Relaxed structures from a DFT study of the reaction C3H8(g) → CH(CH3)2* + H* (dissociative adsorption) at the two atoms of one dimer (bare Si and bare Si) on otherwise H-covered 3C-SiC(001)-2×1

They can include metastable forms and reference structures, such as a clean host or a free molecule. Learned potentials proposed many of the starting structures, and made any amorphous part.

A slab (C51H38Si64), relaxed in r2SCAN+rVV10 with the first 48 atoms held:
153
Lattice="12.311 0 0 0 12.311 0 0 0 25" pbc="T T F"
H 1.539 1.739 6
H 4.617 1.739 6
H 7.694 1.739 6
H 10.772 1.739 6
H 1.539 4.416 6
H 4.617 4.416 6
H 7.694 4.416 6
H 10.772 4.416 6
H 1.539 7.895 6
H 4.617 7.895 6
H 7.694 7.895 6
H 10.772 7.895 6
H 1.539 10.572 6
H 4.617 10.572 6
H 7.694 10.572 6
H 10.772 10.572 6
Si 1.539 1.21 7.393
Si 4.617 1.21 7.393
Si 7.694 1.21 7.393
Si 10.772 1.21 7.393
Si 1.539 4.946 7.393
Si 4.617 4.946 7.393
Si 7.694 4.946 7.393
Si 10.772 4.946 7.393
Si 1.539 7.365 7.393
Si 4.617 7.365 7.393
Si 7.694 7.365 7.393
Si 10.772 7.365 7.393
Si 1.539 11.101 7.393
Si 4.617 11.101 7.393
Si 7.694 11.101 7.393
Si 10.772 11.101 7.393
C 0 1.539 8.399
C 3.078 1.539 8.399
C 6.156 1.539 8.399
C 9.233 1.539 8.399
C 0 4.617 8.399
C 3.078 4.617 8.399
C 6.156 4.617 8.399
C 9.233 4.617 8.399
C 0 7.694 8.399
C 3.078 7.694 8.399
C 6.156 7.694 8.399
C 9.233 7.694 8.399
C 0 10.772 8.399
C 3.078 10.772 8.399
C 6.156 10.772 8.399
C 9.233 10.772 8.399
Si 3.09 0 9.527
Si 6.144 0 9.525
Si 9.247 0 9.526
Si 12.299 0 9.526
Si 3.087 3.078 9.456
Si 6.143 3.077 9.454
Si 9.246 3.078 9.458
Si 12.298 3.078 9.457
Si 3.089 6.156 9.525
Si 6.147 6.156 9.526
Si 9.252 6.156 9.527
Si 12.298 6.155 9.528
Si 3.087 9.233 9.456
Si 6.143 9.234 9.455
Si 9.245 9.232 9.458
Si 12.298 9.233 9.457
C 1.538 3.078 10.535
C 7.688 3.076 10.532
C 1.537 9.233 10.534
C 7.686 9.233 10.533
C 1.539 0 10.576
C 4.618 0 10.627
C 7.695 0 10.572
C 10.774 0 10.627
C 4.616 3.077 10.584
C 10.773 3.079 10.589
C 1.539 6.156 10.575
C 4.619 6.156 10.626
C 7.699 6.155 10.575
C 10.775 6.156 10.632
C 4.617 9.234 10.585
C 10.773 9.233 10.589
Si 1.538 1.553 11.624
Si 7.697 1.551 11.62
Si 1.536 4.605 11.625
Si 7.737 4.604 11.623
Si 1.535 7.707 11.624
Si 7.736 7.706 11.625
Si 1.538 10.759 11.624
Si 7.697 10.76 11.621
Si 4.618 1.551 11.716
Si 10.772 1.552 11.717
Si 4.609 4.603 11.708
Si 10.771 4.606 11.73
Si 4.609 7.708 11.709
Si 10.77 7.706 11.729
Si 4.618 10.76 11.717
Si 10.772 10.76 11.717
C 0.021 1.547 12.761
C 3.06 1.546 12.76
C 6.178 1.545 12.755
C 9.213 1.542 12.757
C 0.026 4.615 12.77
C 3.06 4.608 12.753
C 6.162 4.601 12.766
C 9.216 4.603 12.761
C 0.025 7.697 12.77
C 3.058 7.705 12.751
C 6.159 7.706 12.774
C 9.216 7.71 12.759
C 0.02 10.765 12.761
C 3.059 10.766 12.759
C 6.178 10.765 12.756
C 9.213 10.77 12.757
Si 6.741 6.152 13.565
Si 0.348 0 13.789
Si 2.73 0 13.789
Si 6.506 0 13.786
Si 8.887 0 13.786
Si 0.349 3.079 13.809
Si 2.73 3.079 13.803
Si 6.521 3.065 13.807
Si 8.905 3.08 13.803
Si 0.354 6.156 13.81
Si 2.749 6.157 13.777
Si 0.349 9.233 13.809
Si 2.73 9.234 13.801
Si 6.523 9.246 13.812
Si 8.905 9.231 13.802
Si 9.073 6.159 13.989
H 3.533 6.163 15.045
H 3.439 0 15.094
H 5.792 0.001 15.09
H 9.594 0.001 15.093
H 11.952 0.001 15.096
H 3.453 3.086 15.102
H 5.778 3.057 15.092
H 9.604 3.073 15.113
H 11.95 3.073 15.113
H 12.001 6.156 15.135
H 3.454 9.227 15.1
H 9.606 9.236 15.111
H 11.951 9.239 15.113
H 5.785 9.263 15.098
H 5.997 5.937 15.515
C 5.864 5.778 16.624
H 7.326 4.171 16.717
H 5.01 5.097 16.68
H 4.656 7.578 16.805
H 7.99 5.778 17.012
H 6.378 7.812 17.143
C 7.12 5.139 17.177
C 5.54 7.12 17.251
H 7.01 4.983 18.253
H 5.351 6.993 18.32

A slab (C51H38Si64), relaxed in r2SCAN+rVV10 with the first 48 atoms held:
153
Lattice="12.311 0 0 0 12.311 0 0 0 25" pbc="T T F"
H 1.539 1.739 6
H 4.617 1.739 6
H 7.694 1.739 6
H 10.772 1.739 6
H 1.539 4.416 6
H 4.617 4.416 6
H 7.694 4.416 6
H 10.772 4.416 6
H 1.539 7.895 6
H 4.617 7.895 6
H 7.694 7.895 6
H 10.772 7.895 6
H 1.539 10.572 6
H 4.617 10.572 6
H 7.694 10.572 6
H 10.772 10.572 6
Si 1.539 1.21 7.393
Si 4.617 1.21 7.393
Si 7.694 1.21 7.393
Si 10.772 1.21 7.393
Si 1.539 4.946 7.393
Si 4.617 4.946 7.393
Si 7.694 4.946 7.393
Si 10.772 4.946 7.393
Si 1.539 7.365 7.393
Si 4.617 7.365 7.393
Si 7.694 7.365 7.393
Si 10.772 7.365 7.393
Si 1.539 11.101 7.393
Si 4.617 11.101 7.393
Si 7.694 11.101 7.393
Si 10.772 11.101 7.393
C 0 1.539 8.399
C 3.078 1.539 8.399
C 6.156 1.539 8.399
C 9.233 1.539 8.399
C 0 4.617 8.399
C 3.078 4.617 8.399
C 6.156 4.617 8.399
C 9.233 4.617 8.399
C 0 7.694 8.399
C 3.078 7.694 8.399
C 6.156 7.694 8.399
C 9.233 7.694 8.399
C 0 10.772 8.399
C 3.078 10.772 8.399
C 6.156 10.772 8.399
C 9.233 10.772 8.399
Si 3.09 0 9.526
Si 6.142 0 9.526
Si 9.244 0 9.526
Si 12.299 0 9.527
Si 3.091 3.078 9.457
Si 6.143 3.078 9.458
Si 9.246 3.077 9.455
Si 12.301 3.078 9.456
Si 3.091 6.155 9.528
Si 6.137 6.155 9.527
Si 9.241 6.155 9.526
Si 12.3 6.155 9.525
Si 3.091 9.233 9.457
Si 6.144 9.232 9.458
Si 9.246 9.234 9.455
Si 12.302 9.234 9.456
C 1.54 3.078 10.535
C 7.701 3.076 10.532
C 1.541 9.233 10.534
C 7.702 9.234 10.533
C 1.539 0 10.576
C 4.615 0 10.627
C 7.694 0 10.573
C 10.771 0 10.628
C 4.615 3.078 10.589
C 10.772 3.077 10.585
C 1.538 6.156 10.575
C 4.613 6.156 10.631
C 7.69 6.155 10.575
C 10.769 6.155 10.627
C 4.615 9.233 10.588
C 10.772 9.234 10.584
Si 1.54 1.552 11.623
Si 7.692 1.551 11.622
Si 1.542 4.605 11.624
Si 7.651 4.604 11.624
Si 1.543 7.707 11.623
Si 7.651 7.706 11.625
Si 1.54 10.759 11.624
Si 7.692 10.76 11.621
Si 4.617 1.551 11.717
Si 10.771 1.551 11.717
Si 4.619 4.606 11.728
Si 10.779 4.603 11.709
Si 4.619 7.706 11.728
Si 10.78 7.708 11.708
Si 4.617 10.759 11.717
Si 10.771 10.76 11.717
C 0.019 1.545 12.759
C 3.057 1.546 12.761
C 6.175 1.542 12.757
C 9.211 1.546 12.759
C 0.018 4.608 12.753
C 3.053 4.614 12.769
C 6.172 4.603 12.759
C 9.227 4.603 12.771
C 0.02 7.705 12.75
C 3.053 7.697 12.769
C 6.172 7.708 12.759
C 9.23 7.707 12.771
C 0.018 10.766 12.76
C 3.058 10.765 12.761
C 6.175 10.769 12.757
C 9.211 10.765 12.757
Si 8.649 6.155 13.565
Si 0.348 0 13.789
Si 2.73 0 13.789
Si 6.502 0 13.786
Si 8.883 -0.001 13.788
Si 0.348 3.078 13.801
Si 2.73 3.079 13.808
Si 6.483 3.081 13.802
Si 8.865 3.066 13.811
Si 0.33 6.157 13.775
Si 2.725 6.156 13.808
Si 0.348 9.233 13.802
Si 2.73 9.233 13.808
Si 6.484 9.23 13.802
Si 8.866 9.245 13.811
Si 6.319 6.156 13.993
H 11.858 6.166 15.042
H 3.436 0 15.096
H 5.794 -0.001 15.093
H 11.95 0.003 15.094
H 3.439 3.074 15.113
H 5.784 3.076 15.112
H 9.599 3.058 15.102
H 11.935 3.079 15.099
H 3.391 6.155 15.133
H 3.44 9.237 15.112
H 5.785 9.233 15.113
H 11.936 9.223 15.101
H 9.608 9.254 15.097
H 9.595 12.308 15.092
H 9.618 6.168 15.497
H 8.491 5.108 16.357
C 9.24 5.888 16.52
H 7.76 7.476 16.55
H 10.879 4.487 16.806
C 8.595 7.107 17.15
C 10.421 5.342 17.304
H 9.319 7.914 17.277
H 11.187 6.106 17.446
H 8.201 6.848 18.135
H 10.083 5.019 18.291

A slab (C51H38Si64), relaxed in r2SCAN+rVV10 with the first 48 atoms held:
153
Lattice="12.311 0 0 0 12.311 0 0 0 25" pbc="T T F"
H 1.539 1.739 6
H 4.617 1.739 6
H 7.694 1.739 6
H 10.772 1.739 6
H 1.539 4.416 6
H 4.617 4.416 6
H 7.694 4.416 6
H 10.772 4.416 6
H 1.539 7.895 6
H 4.617 7.895 6
H 7.694 7.895 6
H 10.772 7.895 6
H 1.539 10.572 6
H 4.617 10.572 6
H 7.694 10.572 6
H 10.772 10.572 6
Si 1.539 1.21 7.393
Si 4.617 1.21 7.393
Si 7.694 1.21 7.393
Si 10.772 1.21 7.393
Si 1.539 4.946 7.393
Si 4.617 4.946 7.393
Si 7.694 4.946 7.393
Si 10.772 4.946 7.393
Si 1.539 7.365 7.393
Si 4.617 7.365 7.393
Si 7.694 7.365 7.393
Si 10.772 7.365 7.393
Si 1.539 11.101 7.393
Si 4.617 11.101 7.393
Si 7.694 11.101 7.393
Si 10.772 11.101 7.393
C 0 1.539 8.399
C 3.078 1.539 8.399
C 6.156 1.539 8.399
C 9.233 1.539 8.399
C 0 4.617 8.399
C 3.078 4.617 8.399
C 6.156 4.617 8.399
C 9.233 4.617 8.399
C 0 7.694 8.399
C 3.078 7.694 8.399
C 6.156 7.694 8.399
C 9.233 7.694 8.399
C 0 10.772 8.399
C 3.078 10.772 8.399
C 6.156 10.772 8.399
C 9.233 10.772 8.399
Si 3.089 0 9.526
Si 6.142 0 9.527
Si 9.244 0 9.526
Si 12.298 0 9.527
Si 3.091 3.078 9.457
Si 6.143 3.078 9.458
Si 9.246 3.077 9.455
Si 12.302 3.077 9.456
Si 3.091 6.156 9.528
Si 6.137 6.156 9.527
Si 9.242 6.156 9.526
Si 12.3 6.156 9.525
Si 3.091 9.233 9.457
Si 6.144 9.233 9.458
Si 9.246 9.234 9.455
Si 12.301 9.234 9.456
C 1.541 3.078 10.534
C 7.702 3.076 10.532
C 1.54 9.233 10.535
C 7.702 9.235 10.533
C 1.538 0 10.576
C 4.615 0 10.627
C 7.694 0.001 10.573
C 10.77 0 10.629
C 4.616 3.078 10.588
C 10.772 3.077 10.584
C 1.539 6.155 10.575
C 4.613 6.156 10.631
C 7.69 6.156 10.575
C 10.769 6.156 10.627
C 4.616 9.233 10.588
C 10.772 9.234 10.585
Si 1.54 1.552 11.623
Si 7.692 1.552 11.623
Si 1.543 4.604 11.623
Si 7.651 4.604 11.622
Si 1.543 7.706 11.624
Si 7.651 7.708 11.625
Si 1.539 10.758 11.624
Si 7.692 10.761 11.622
Si 4.616 1.551 11.717
Si 10.771 1.552 11.719
Si 4.618 4.605 11.728
Si 10.781 4.602 11.708
Si 4.618 7.706 11.728
Si 10.781 7.708 11.71
Si 4.616 10.76 11.717
Si 10.77 10.76 11.718
C 0.019 1.545 12.759
C 3.057 1.546 12.761
C 6.175 1.542 12.757
C 9.211 1.548 12.761
C 0.02 4.606 12.75
C 3.053 4.613 12.768
C 6.173 4.603 12.758
C 9.228 4.603 12.768
C 0.02 7.703 12.753
C 3.053 7.697 12.769
C 6.172 7.709 12.759
C 9.231 7.709 12.775
C 0.018 10.765 12.76
C 3.057 10.765 12.761
C 6.174 10.77 12.757
C 9.21 10.766 12.758
Si 8.644 6.155 13.554
Si 0.348 0 13.789
Si 2.729 0 13.79
Si 6.5 0 13.787
Si 8.882 0.001 13.789
Si 0.347 3.078 13.802
Si 2.729 3.078 13.808
Si 6.481 3.081 13.802
Si 8.863 3.069 13.814
Si 0.333 6.153 13.776
Si 2.725 6.155 13.807
Si 0.347 9.232 13.803
Si 2.729 9.232 13.809
Si 6.481 9.231 13.802
Si 8.862 9.248 13.813
Si 6.317 6.156 13.989
H 11.872 6.148 15.048
H 3.436 0 15.096
H 5.793 0 15.093
H 11.949 0.001 15.094
H 3.438 3.074 15.113
H 5.777 3.076 15.109
H 9.591 3.075 15.109
H 11.933 3.085 15.099
H 3.395 6.154 15.13
H 3.438 9.237 15.113
H 5.779 9.235 15.11
H 11.932 9.222 15.101
H 9.592 9.269 15.106
H 9.594 12.31 15.093
H 9.409 5.713 15.597
H 10.042 7.271 16.198
C 9.593 6.327 16.507
H 7.589 7.079 16.689
H 7.429 4.591 16.788
H 10.344 5.753 17.058
C 8.305 6.505 17.287
C 7.681 5.174 17.678
H 6.761 5.316 18.246
H 8.517 7.103 18.178
H 8.368 4.58 18.285

A slab (C51H38Si64), relaxed in r2SCAN+rVV10 with the first 48 atoms held:
153
Lattice="12.311 0 0 0 12.311 0 0 0 25" pbc="T T F"
H 1.539 1.739 6
H 4.617 1.739 6
H 7.694 1.739 6
H 10.772 1.739 6
H 1.539 4.416 6
H 4.617 4.416 6
H 7.694 4.416 6
H 10.772 4.416 6
H 1.539 7.895 6
H 4.617 7.895 6
H 7.694 7.895 6
H 10.772 7.895 6
H 1.539 10.572 6
H 4.617 10.572 6
H 7.694 10.572 6
H 10.772 10.572 6
Si 1.539 1.21 7.393
Si 4.617 1.21 7.393
Si 7.694 1.21 7.393
Si 10.772 1.21 7.393
Si 1.539 4.946 7.393
Si 4.617 4.946 7.393
Si 7.694 4.946 7.393
Si 10.772 4.946 7.393
Si 1.539 7.365 7.393
Si 4.617 7.365 7.393
Si 7.694 7.365 7.393
Si 10.772 7.365 7.393
Si 1.539 11.101 7.393
Si 4.617 11.101 7.393
Si 7.694 11.101 7.393
Si 10.772 11.101 7.393
C 0 1.539 8.399
C 3.078 1.539 8.399
C 6.156 1.539 8.399
C 9.233 1.539 8.399
C 0 4.617 8.399
C 3.078 4.617 8.399
C 6.156 4.617 8.399
C 9.233 4.617 8.399
C 0 7.694 8.399
C 3.078 7.694 8.399
C 6.156 7.694 8.399
C 9.233 7.694 8.399
C 0 10.772 8.399
C 3.078 10.772 8.399
C 6.156 10.772 8.399
C 9.233 10.772 8.399
Si 3.089 0 9.525
Si 6.14 0 9.522
Si 9.245 0 9.524
Si 12.299 0 9.524
Si 3.09 3.077 9.454
Si 6.147 3.08 9.458
Si 9.246 3.079 9.458
Si 12.298 3.079 9.458
Si 3.091 6.155 9.526
Si 6.148 6.155 9.53
Si 9.246 6.155 9.53
Si 12.297 6.155 9.53
Si 3.089 9.234 9.455
Si 6.145 9.232 9.456
Si 9.244 9.232 9.457
Si 12.297 9.232 9.458
C 1.539 3.077 10.532
C 7.699 3.085 10.54
C 1.538 9.233 10.532
C 7.695 9.229 10.535
C 1.538 -0.001 10.573
C 4.614 0 10.624
C 7.689 0 10.564
C 10.774 0 10.622
C 4.616 3.075 10.582
C 10.77 3.083 10.592
C 1.54 6.155 10.575
C 4.618 6.155 10.627
C 7.7 6.155 10.585
C 10.77 6.155 10.637
C 4.615 9.235 10.582
C 10.769 9.229 10.591
Si 7.691 1.55 11.612
Si 1.538 1.55 11.62
Si 1.543 4.601 11.621
Si 7.706 4.609 11.645
Si 1.541 7.708 11.62
Si 7.699 7.706 11.637
Si 1.537 10.758 11.622
Si 7.69 10.762 11.612
Si 4.616 1.55 11.713
Si 10.77 1.55 11.711
Si 4.62 4.599 11.71
Si 10.77 4.608 11.736
Si 4.618 7.711 11.712
Si 10.765 7.704 11.732
Si 4.614 10.761 11.712
Si 10.771 10.761 11.711
C 9.206 1.537 12.736
C 9.208 10.775 12.738
C 0.019 1.543 12.756
C 3.058 1.543 12.756
C 6.173 1.544 12.753
C 0.027 4.607 12.761
C 3.064 4.607 12.755
C 6.172 4.603 12.752
C 9.226 4.622 12.816
C 0.023 7.701 12.758
C 3.061 7.704 12.754
C 6.171 7.706 12.755
C 9.21 7.696 12.794
C 0.017 10.764 12.759
C 3.057 10.765 12.757
C 6.172 10.769 12.751
Si 0.347 -0.001 13.787
Si 2.729 -0.001 13.786
Si 6.503 0 13.782
Si 8.884 0.001 13.774
Si 8.884 3.049 13.801
Si 0.355 3.072 13.8
Si 2.735 3.076 13.8
Si 6.502 3.074 13.8
Si 0.373 6.156 13.774
Si 2.74 6.155 13.778
Si 6.482 6.15 13.777
Si 0.35 9.232 13.803
Si 2.732 9.233 13.802
Si 6.502 9.241 13.796
Si 8.884 9.261 13.794
Si 8.857 6.167 13.881
H 9.602 0 15.074
H 11.951 0 15.093
H 9.606 2.918 15.083
H 3.448 3.075 15.103
H 5.784 3.073 15.101
H 11.958 3.057 15.105
H 5.722 6.146 15.053
H 3.428 6.157 15.094
H 12.027 6.162 15.098
H 3.447 9.233 15.103
H 5.786 9.248 15.099
H 11.945 9.225 15.106
H 9.611 9.339 15.084
H 3.439 12.31 15.091
H 5.795 12.309 15.088
H 10.293 7.12 15.607
C 9.46 6.413 15.69
H 10.735 4.643 15.96
H 7.905 7.955 16.039
C 9.946 5.192 16.469
C 8.359 7.088 16.522
H 9.125 4.499 16.662
H 7.556 6.382 16.742
H 10.335 5.512 17.441
H 8.774 7.43 17.475

A slab (C51H38Si64), relaxed in r2SCAN+rVV10 with the first 48 atoms held:
153
Lattice="12.311 0 0 0 12.311 0 0 0 25" pbc="T T F"
H 1.539 1.739 6
H 4.617 1.739 6
H 7.694 1.739 6
H 10.772 1.739 6
H 1.539 4.416 6
H 4.617 4.416 6
H 7.694 4.416 6
H 10.772 4.416 6
H 1.539 7.895 6
H 4.617 7.895 6
H 7.694 7.895 6
H 10.772 7.895 6
H 1.539 10.572 6
H 4.617 10.572 6
H 7.694 10.572 6
H 10.772 10.572 6
Si 1.539 1.21 7.393
Si 4.617 1.21 7.393
Si 7.694 1.21 7.393
Si 10.772 1.21 7.393
Si 1.539 4.946 7.393
Si 4.617 4.946 7.393
Si 7.694 4.946 7.393
Si 10.772 4.946 7.393
Si 1.539 7.365 7.393
Si 4.617 7.365 7.393
Si 7.694 7.365 7.393
Si 10.772 7.365 7.393
Si 1.539 11.101 7.393
Si 4.617 11.101 7.393
Si 7.694 11.101 7.393
Si 10.772 11.101 7.393
C 0 1.539 8.399
C 3.078 1.539 8.399
C 6.156 1.539 8.399
C 9.233 1.539 8.399
C 0 4.617 8.399
C 3.078 4.617 8.399
C 6.156 4.617 8.399
C 9.233 4.617 8.399
C 0 7.694 8.399
C 3.078 7.694 8.399
C 6.156 7.694 8.399
C 9.233 7.694 8.399
C 0 10.772 8.399
C 3.078 10.772 8.399
C 6.156 10.772 8.399
C 9.233 10.772 8.399
Si 3.09 0 9.527
Si 6.144 0 9.525
Si 9.247 0 9.526
Si 12.299 0 9.526
Si 3.087 3.078 9.456
Si 6.143 3.077 9.454
Si 9.246 3.078 9.458
Si 12.298 3.078 9.457
Si 3.089 6.156 9.525
Si 6.147 6.156 9.526
Si 9.252 6.156 9.527
Si 12.298 6.155 9.528
Si 3.087 9.233 9.456
Si 6.143 9.234 9.455
Si 9.245 9.232 9.458
Si 12.298 9.233 9.457
C 1.538 3.078 10.535
C 7.688 3.076 10.532
C 1.537 9.233 10.534
C 7.686 9.234 10.533
C 1.539 0 10.576
C 4.618 0 10.627
C 7.695 0 10.572
C 10.774 0 10.627
C 4.616 3.077 10.584
C 10.773 3.079 10.589
C 1.539 6.156 10.576
C 4.619 6.156 10.626
C 7.699 6.155 10.575
C 10.775 6.156 10.632
C 4.617 9.234 10.585
C 10.773 9.233 10.589
Si 1.538 1.553 11.624
Si 7.697 1.551 11.62
Si 1.536 4.605 11.625
Si 7.738 4.604 11.623
Si 1.535 7.707 11.624
Si 7.736 7.706 11.625
Si 1.538 10.759 11.624
Si 7.697 10.76 11.621
Si 4.618 1.551 11.717
Si 10.772 1.552 11.717
Si 4.609 4.603 11.708
Si 10.771 4.606 11.73
Si 4.609 7.708 11.709
Si 10.77 7.706 11.729
Si 4.618 10.76 11.717
Si 10.772 10.76 11.717
C 0.021 1.547 12.761
C 3.06 1.546 12.76
C 6.178 1.545 12.756
C 9.213 1.542 12.757
C 0.025 4.615 12.77
C 3.06 4.608 12.753
C 6.162 4.602 12.767
C 9.216 4.603 12.761
C 0.025 7.697 12.77
C 3.058 7.705 12.751
C 6.159 7.706 12.773
C 9.216 7.71 12.759
C 0.02 10.765 12.761
C 3.059 10.766 12.759
C 6.178 10.765 12.756
C 9.213 10.77 12.757
Si 6.741 6.152 13.565
Si 0.348 0 13.79
Si 2.73 0 13.789
Si 6.506 0 13.786
Si 8.887 0 13.786
Si 0.349 3.079 13.809
Si 2.73 3.079 13.803
Si 6.521 3.065 13.808
Si 8.905 3.08 13.803
Si 0.354 6.156 13.81
Si 2.749 6.157 13.777
Si 0.349 9.233 13.809
Si 2.73 9.234 13.802
Si 6.523 9.246 13.812
Si 8.905 9.231 13.802
Si 9.073 6.16 13.991
H 3.532 6.163 15.045
H 3.439 0 15.094
H 5.792 0.001 15.09
H 9.594 0 15.093
H 11.952 0 15.096
H 3.453 3.086 15.102
H 5.779 3.057 15.093
H 9.605 3.074 15.112
H 11.95 3.074 15.113
H 11.999 6.156 15.134
H 3.454 9.227 15.1
H 9.607 9.236 15.111
H 11.951 9.238 15.113
H 5.785 9.262 15.098
H 5.995 5.949 15.514
C 5.861 5.784 16.622
H 7.335 4.188 16.711
H 5.012 5.097 16.673
H 4.641 7.575 16.808
H 7.987 5.797 17.016
C 7.121 5.152 17.175
H 6.359 7.819 17.151
C 5.526 7.121 17.255
H 7.008 4.989 18.25
H 5.336 6.988 18.322

A slab (C51H38Si64), relaxed in r2SCAN+rVV10 with the first 48 atoms held:
153
Lattice="12.311 0 0 0 12.311 0 0 0 25" pbc="T T F"
H 1.539 1.739 6
H 4.617 1.739 6
H 7.694 1.739 6
H 10.772 1.739 6
H 1.539 4.416 6
H 4.617 4.416 6
H 7.694 4.416 6
H 10.772 4.416 6
H 1.539 7.895 6
H 4.617 7.895 6
H 7.694 7.895 6
H 10.772 7.895 6
H 1.539 10.572 6
H 4.617 10.572 6
H 7.694 10.572 6
H 10.772 10.572 6
Si 1.539 1.21 7.393
Si 4.617 1.21 7.393
Si 7.694 1.21 7.393
Si 10.772 1.21 7.393
Si 1.539 4.946 7.393
Si 4.617 4.946 7.393
Si 7.694 4.946 7.393
Si 10.772 4.946 7.393
Si 1.539 7.365 7.393
Si 4.617 7.365 7.393
Si 7.694 7.365 7.393
Si 10.772 7.365 7.393
Si 1.539 11.101 7.393
Si 4.617 11.101 7.393
Si 7.694 11.101 7.393
Si 10.772 11.101 7.393
C 0 1.539 8.399
C 3.078 1.539 8.399
C 6.156 1.539 8.399
C 9.233 1.539 8.399
C 0 4.617 8.399
C 3.078 4.617 8.399
C 6.156 4.617 8.399
C 9.233 4.617 8.399
C 0 7.694 8.399
C 3.078 7.694 8.399
C 6.156 7.694 8.399
C 9.233 7.694 8.399
C 0 10.772 8.399
C 3.078 10.772 8.399
C 6.156 10.772 8.399
C 9.233 10.772 8.399
Si 3.09 0 9.527
Si 6.142 0 9.527
Si 9.245 0 9.526
Si 12.299 0 9.527
Si 3.091 3.078 9.457
Si 6.144 3.079 9.459
Si 9.246 3.077 9.454
Si 12.302 3.077 9.456
Si 3.091 6.156 9.528
Si 6.136 6.155 9.527
Si 9.241 6.156 9.525
Si 12.3 6.155 9.524
Si 3.091 9.233 9.457
Si 6.143 9.233 9.458
Si 9.246 9.234 9.454
Si 12.302 9.234 9.456
C 1.541 3.077 10.534
C 7.703 3.077 10.533
C 1.54 9.232 10.535
C 7.701 9.235 10.531
C 1.538 0 10.576
C 4.615 0 10.628
C 7.694 0.001 10.574
C 10.771 0.001 10.628
C 4.616 3.078 10.589
C 10.772 3.076 10.584
C 1.539 6.155 10.575
C 4.613 6.155 10.632
C 7.69 6.156 10.574
C 10.769 6.155 10.625
C 4.616 9.232 10.59
C 10.772 9.235 10.583
Si 1.54 1.552 11.624
Si 7.693 1.552 11.623
Si 1.543 4.603 11.623
Si 7.651 4.605 11.624
Si 1.542 7.706 11.624
Si 7.65 7.708 11.622
Si 1.54 10.758 11.624
Si 7.692 10.761 11.621
Si 4.616 1.551 11.718
Si 10.771 1.551 11.719
Si 4.618 4.606 11.729
Si 10.781 4.602 11.707
Si 4.618 7.704 11.731
Si 10.78 7.709 11.705
Si 4.616 10.759 11.718
Si 10.771 10.76 11.717
C 0.02 4.605 12.747
C 0.017 7.703 12.75
C 0.019 1.544 12.76
C 3.057 1.546 12.762
C 6.175 1.541 12.757
C 9.212 1.548 12.761
C 3.051 4.615 12.771
C 6.174 4.601 12.759
C 9.232 4.606 12.773
C 3.051 7.695 12.772
C 6.174 7.708 12.763
C 9.228 7.71 12.765
C 0.018 10.765 12.759
C 3.057 10.764 12.762
C 6.176 10.768 12.758
C 9.211 10.766 12.757
Si 8.644 6.16 13.553
Si 2.729 -0.001 13.79
Si 6.502 0 13.787
Si 8.883 0 13.789
Si 0.347 3.078 13.801
Si 2.728 3.078 13.81
Si 6.483 3.079 13.803
Si 8.865 3.069 13.817
Si 0.319 6.153 13.773
Si 2.718 6.154 13.812
Si 0.346 9.231 13.802
Si 2.728 9.232 13.81
Si 6.485 9.231 13.805
Si 8.867 9.246 13.809
Si 0.348 12.31 13.79
Si 6.313 6.151 13.992
H 11.82 6.143 15.023
H 3.436 -0.001 15.097
H 5.794 -0.001 15.093
H 3.438 3.073 15.113
H 5.782 3.076 15.112
H 9.593 3.067 15.11
H 11.931 3.088 15.098
H 3.384 6.155 15.137
H 3.439 9.236 15.113
H 5.786 9.236 15.115
H 9.61 9.247 15.095
H 11.932 9.222 15.099
H 9.595 12.305 15.093
H 11.949 12.307 15.095
H 9.531 6.76 15.683
H 7.25 7.124 16.635
C 9.355 6.591 16.769
H 9.16 5.518 16.87
H 8.316 8.461 17.103
H 11.479 6.377 17.223
C 8.14 7.388 17.211
H 10.863 8.029 17.352
C 10.619 6.978 17.521
H 7.925 7.189 18.264
H 10.47 6.841 18.595
